Calculations on tetragonal Mg1 Mo1 Zr2 [P4/mmm] with DFT-r2SCAN yield a formation enthalpy of 0.0 eV per atom.